DFT results

Calculations on Lu on Hf's site next to Ti on Hf's site in monoclinic HfO2 (P21/c) (charge 0, spin 1/2, about C1 symmetry, nucleus: O with 1 Ti at 1.82 Å, 1 Hf at 2.19 Å and 1 Lu at 2.24 Å, 2.58 Å from the atom with the most spin) with PBEsol on HSE06 geometries (remark: the sign means little, as η is near 1) yield a quadrupole coupling eQVzz/h of ¹⁷O of -2.03 MHz.